Computed values

Calculations on the (0 1 0) facet of Ge4 La3 Pt2 (C2/m, no. 12) (6.5 Å film) with DFT (r2SCAN) yield a density of states within about 0.2 eV of the Fermi level of 0.587 states/eV per atom.
Calculations on the (1 0 1) facet of Ga1 Pt3 (I4/mcm, no. 140) (11.2 Å film) with rev-vdW-DF2 yield a density of states within about 0.2 eV of the Fermi level of 0.658 states/eV per atom.
With DFT (r2SCAN), we obtain for the (1 0 0) facet of In1 La5 Se4 (I4/m, no. 87) (9.7 Å film) a density of states within about 0.2 eV of the Fermi level of 0.549 states/eV per atom.
Calculations on a (001)-oriented film of Mo2 Ta5 (about 14 Å thick ({310} on the underlying cubic axes), with Hf for the outermost Ta) with DFT (LDA) yield a density of states within about 0.2 eV of the Fermi level of 1.031 states/eV per atom.
Calculations on the (1 1 0) facet of Rh1 Ru1 Sn1 Zn1 (F$\bar{4}$3m, no. 216) (8.7 Å film) with DFT (PBEsol) (remark: doubtful) yield a density of states within about 0.2 eV of the Fermi level of 0.672 states/eV per atom.
Calculations on the (100) surface of ZrAu2 (I4/mmm) (3.5 Å film) with BEEF-vdW yield a density of states within about 0.2 eV of the Fermi level of 1.064 states/eV per atom.
With GAM, we obtain for the (11$\bar{2}$0) facet of Au1 Mg4 Pd3 (R$\bar{3}$m, no. 166) (11.2 Å film) a density of states within about 0.2 eV of the Fermi level of 0.384 states/eV per atom.
With hybrid DFT (HSE06), we obtain for the (1 1 0) facet of Nb4 Ta3 (I4/mmm, no. 139) (4.6 Å film) (remark: doubtful) a density of states within about 0.2 eV of the Fermi level of 1.042 states/eV per atom.
Calculations on Ag6 Al1 (C2/m, no. 12) with DFT (PBEsol) yield a density of states within about 0.2 eV of the Fermi level of 0.279 states/eV per atom, a shear modulus (Hill average) of 30.81 GPa, a Young's modulus (Hill average) of 85.10 GPa, a Poisson's ratio (Hill average) of 0.381, a longitudinal speed of sound in a polycrystal of 4.057 km/s and a transverse speed of sound in a polycrystal of 1.778 km/s.
With DFT (r2SCAN), we obtain for the (100) surface of VPd5Au2 (I4/mmm) (9.8 Å film) a density of states within about 0.2 eV of the Fermi level of 0.708 states/eV per atom, a spin polarisation near the Fermi level of 40.85 % and a largest spin moment on one atom of 1.698 μB.
With HSE12s, we obtain for the (1 0 0) facet of Fe1 Ir2 (C2/m, no. 12) (18.6 Å film) (remark: not the ground state) a density of states within about 0.2 eV of the Fermi level of 0.496 states/eV per atom, a spin polarisation near the Fermi level of -11.59 % and a largest spin moment on one atom of 3.728 μB.
With HISS, we obtain for the (1 0 0) facet of Hf1 O8 Ti2 W1 (Cmmm, no. 65) (9.9 Å film) (remark: doubtful: the cells may differ in a second way, such as a distortion that only some of them made, so their differences needn't come from the stated change) a density of states within about 0.2 eV of the Fermi level of 0.206 states/eV per atom.
Calculations on the (1 1 0) facet of Au1 Ca1 Sr2 (Pnma, no. 62) (9.4 Å film) with r2SCAN+D3(BJ) yield a density of states within about 0.2 eV of the Fermi level of 0.893 states/eV per atom.
Calculations on the (1 1 0) facet of Ca5 Sr1 Zn4 (P4/mmm, no. 123) (10.4 Å film) with DFT (PBEsol) (remark: doubtful) yield a density of states within about 0.2 eV of the Fermi level of 0.982 states/eV per atom.
With hybrid DFT (HSE06), we obtain for the (001) surface of ZrIrGa2 (Cmcm) (12.8 Å film) (remark: doubtful) a density of states within about 0.2 eV of the Fermi level of 0.200 states/eV per atom.
Calculations on the (1 1 1) facet of Cu1 Sn2 (Fm$\bar{3}$m, no. 225) (14.8 Å film) with DFT (LDA) (remark: doubtful) yield a density of states within about 0.2 eV of the Fermi level of 0.487 states/eV per atom.
With DFT (r2SCAN), we obtain for the (100) surface of TaNb5W2 (I4/mmm) (6.9 Å film) a density of states within about 0.2 eV of the Fermi level of 1.105 states/eV per atom.
Calculations on a (11$\bar{2}$0)-oriented film of Pd1 Se2 (about 8 Å thick, with Mo for the outermost Pd) with SOGGA yield a density of states within about 0.2 eV of the Fermi level of 0.700 states/eV per atom.
With hybrid DFT (HSE06), we obtain for the (0 1 0) facet of La1 Rh2 Zn5 (Immm, no. 71) (3.7 Å film) (remark: doubtful) a density of states within about 0.2 eV of the Fermi level of 0.337 states/eV per atom.
Calculations on a (001)-oriented film of Mg3 Pd1 Pt1 (about 9 Å thick ({110} on the underlying tetragonal axes), with Li for the outermost Mg) with HSE12s yield a density of states within about 0.2 eV of the Fermi level of 0.284 states/eV per atom.
With DFT (PBEsol), we obtain for the (11$\bar{2}$0) facet of Mg1 Ni4 P2 (R$\bar{3}$m, no. 166) (9.4 Å film) a density of states within about 0.2 eV of the Fermi level of 0.678 states/eV per atom.
With DFT (r2SCAN), we obtain for the (110) surface of Cs2TlMnCl6 (Fm-3m) (11.2 Å film) a density of states within about 0.2 eV of the Fermi level of 0.157 states/eV per atom, a spin polarisation near the Fermi level of 100 % and a largest spin moment on one atom of 4.363 μB.
With WC, we obtain for the (11$\bar{2}$0) facet of Cu1 Ni1 Ta1 (P$\bar{6}$m2, no. 187) (6.2 Å film) a density of states within about 0.2 eV of the Fermi level of 1.116 states/eV per atom.
Calculations on a 2D sheet of Ta3 Te2 (I4/mmm, no. 139) (1 layer) with rMS-RPBEl yield a density of states within about 0.2 eV of the Fermi level of 0.445 states/eV per atom.